First-principles data

Calculations on a (111) slab of W$_{3}$Ag (Pm$\bar{3}$m) (9.2 Å thick film) with BLYP yield a density of electronic states g(E) within roughly 0.2 eV on either side of the Fermi level of 0.946 states/eV per atom.

With HSE06, we obtain for a (001) slab of TiGeO$_{4}$ (I4$_{1}$/a) (5.1 Å thick film) a calculated lowest direct bandgap of 4.488 eV.

Calculations on zircon-type YAsO4 (I41/amd) with optB88-vdW yield a calculated largest E$_{g}$ near the Fermi energy of 3.750 eV and a calculated gap between the highest occupied and lowest unoccupied levels of 3.750 eV.

With PBE, we obtain for hafnium nitride (HfN) (I4/mmm) a ρλ figure of merit for c-axis transport of 6.592 10⁻¹⁶ Ω m².

With r²SCAN, we obtain for a nitrogen dopant on a carbon site (N$_{C}$) (site 2 of 8) in ordered Ge$_{0.125}$Si$_{0.875}$C (R3m) (4.17% N-doped) (remark: doubtful) a calculated largest E$_{g}$ near the Fermi energy of 1.623 eV.

With r²SCAN, we obtain for HfZrCN (P4/mmm) a density of electronic states g(E) within roughly 0.4 eV on either side of the Fermi level of 0.213 states/eV per atom.

With PBE+D3(BJ), we obtain for HfSnSe$_{4}$ (P2/m) a V/N of 25 A^3/atom.

With LDA, we obtain for Ga substituting for Sn (next to 5 S and 1 Se) in SnSSe (P1) (1 in 8) (remark: doubtful: it includes the strain energy of another functional's geometry) a substitutional energy of 0.4 eV.